Simulation summary

LAK on r2SCAN geometries gives an O atom (bonded to 3 In and 1 Zn; 3.34 Å from the defect) at interstitial H (charge +1; as a hydroxyl; nearest metals In at 2.4 Å, In at 2.6 Å, In at 2.7 Å, Ga at 2.8 Å and Ga at 2.8 Å) in amorphous In-Ga-Zn oxide (In:Ga:Zn = 4:1:1) (remark: such values missed their lab check; a learned potential made the glass; includes a lasting rearrangement of the glass) a ¹⁷O quadrupolar coupling constant C_Q of 1.23 MHz.

r²SCAN predicts that a pair made of substitutional P on the N site and substitutional F on the N site (P_N–F_N) in GaN (gallium mononitride) (charge +2, Cs symmetry, local vibrational mode: the 2nd highest of 4, in a phonon gap) (remark: less sure, as it changed much in a smaller cell) has a mode kinetic energy fraction on the defect P of 0.47, a kinetic energy distribution (KED) fraction for one nitrogen atom in the vicinity of the defect of 0.23, a mode KE fraction on one Ga (2.20 Å from defect P) of 0.06, a mode KE fraction on one Ga (2.18 Å from defect P) of 0.04 and an angle between the c axis and the displacement of the defect P atom of 39 degrees.

r²SCAN predicts that MgAl2O4 (magnesium aluminium oxide) (Fd-3m) (spinel structure, in tension along [100], other stresses relaxed) has a strain perpendicular to both the pulling direction and [010] at 15% axial extension of -4.0 %.

PBEsol on r2SCAN geometries gives substitutional Mn on the Si site (Mn_Si) in RhSi (rhodium monosilicide) (Pnma) (remark: not checked against measurements) a Mn impurity formation energy, referenced to bulk Mn and bulk Si of 2.80 eV.